Task: estimate the r2SCAN result for a sheet of PtSe2.
Answer: electron affinity 4.36 eV

Q: What does HISS give for a two-dimensional crystal of Hf₃TiS₅Se₃?
A: The electron affinity is 5.17 eV.

Task: estimate the HSE06 result for the (001) surface of Sr2Pb (Pnma) (5.0 Å film) (remark: doubtful: the run may have ended in a false, metastable or unconverged electronic or spin state).
Answer: electron affinity 2.35 eV

Q: What does HSE06 give for a (112̄0) slab of SrZnOTe (P6₃mc) (10.4 Å film)?
A: The electron affinity is 2.00 eV.

Task: estimate the mTASK result for a (010) slab of Na₂PtS₂ (Immm) (16.5 Å film).
Answer: electron affinity 4.00 eV

Task: estimate the HSE12 result for the (110) surface of BeCd2O3 (Cmc21) (10.0 Å film).
Answer: electron affinity 4.22 eV

Q: What does HSE06 give for a (112̄0) slab of Ga₂Al₂NP₃ (R3m) (5.5 Å film)?
A: The electron affinity is 4.43 eV.

Task: estimate the vdW-DF-C09 result for a (010) slab of CdZn₄Se₃Te₂ (Imm2) (8.4 Å film).
Answer: electron affinity 3.80 eV

Task: estimate the HSEsol result for a sheet of LiH2N.
Answer: electron affinity 1.11 eV

Q: What does LDA give for the (100) surface of Ag2SiS3 (Cmc21) (11.4 Å film)?
A: The electron affinity is 4.33 eV.

Q: What does PBEsol give for the (10-10) surface of Cd3S2Se (P63mc) (7.3 Å film)?
A: The electron affinity is 4.36 eV.

Q: What does mBEEF give for the (110) surface of YLuS3 (Cmcm) (10.7 Å film)?
A: The electron affinity is 4.33 eV.

Q: What does HISS give for a (010) slab of CaYO₂Cl (C2/m) (7.9 Å film)?
A: The electron affinity is 1.19 eV.

Q: What does r2SCAN give for a (010) slab of Y₆NiBr₁₀ (P1̄) (8.1 Å film)?
A: The electron affinity is 3.25 eV.

Q: What does SG4 give for the (010) surface of K2HgTe2 (C2/m) (3.5 Å film)?
A: The electron affinity is 2.49 eV.

Q: What does HISS give for a (100) slab of RbK₂NbO₄ (I4̄2m) (14.8 Å film)?
A: The electron affinity is 1.71 eV.

Task: estimate the HSE06 result for a (100) slab of SrBe₂N₂ (I4/mcm) (8.4 Å film).
Answer: electron affinity 2.45 eV

Q: What does GAM give for the (110) surface of Rb2CdZn2O4 (C2/m) (13.1 Å film)?
A: The electron affinity is 2.20 eV.

Task: estimate the r2SCAN+D3(BJ)-ATM+SOC result for a two-dimensional crystal of HfZrS₂Te₂ (Cm) (1 layer).
Answer: electron affinity 4.95 eV

Task: estimate the HISS result for a (100) slab of Cs₃VO₂S₂ (Imm2) (13.0 Å film).
Answer: electron affinity 1.51 eV

Q: What does PBEsol give for the (010) surface of CaAs2 (Pnma) (3.8 Å film)?
A: The electron affinity is 3.76 eV.

Q: What does SOGGA give for a (101̄0) slab of Pb₅SnS₄Se₂ (P3̄m1) (3.6 Å film)?
A: The electron affinity is 3.78 eV.

Q: What does HSE06 give for a (110) slab of ZrPbO₄ (I4₁/a) (5.5 Å film)?
A: The electron affinity is 4.76 eV.

Q: What does HSE06 give for the (010) surface of Cs2PbBrI3 (Immm) (9.3 Å film)?
A: The electron affinity is 2.96 eV.

Q: What does MGGAC give for a (100) slab of Rb₃AuSn₄ (Pmmn) (10.6 Å film)?
A: The electron affinity is 2.86 eV.

Q: What does TASK give for a (001) slab of Sc₂InN₃ (Cmcm) (9.1 Å film)?
A: The electron affinity is 1.41 eV.

Task: estimate the r2SCAN+D3(BJ) result for a two-dimensional crystal of V₂SnPt₂Se₁₀ (Cm) (2 layers).
Answer: electron affinity 5.65 eV

Q: What does HSE06 give for a (010) slab of BeCd₂SeTe₂ (Imm2) (8.5 Å film)?
A: The electron affinity is 3.48 eV.

Task: estimate the LDA result for the (110) surface of NaAuC2 (P4/mmm) (10.5 Å film).
Answer: electron affinity 4.45 eV

Q: What does r2SCAN give for a (110) slab of fluorite-type HgF₂ (9.8 Å film)?
A: The electron affinity is 5.97 eV.

Task: estimate the HSE06+D3 result for a two-dimensional crystal of Hf₂TiS₅Se (Cm) (3 layers).
Answer: electron affinity 5.27 eV

Task: estimate the r2SCAN+D3(BJ)-ATM result for a (001) slab of ordered Ga₀.₅Al₀.₅P (P2/m) (19.4 Å film).
Answer: electron affinity 3.99 eV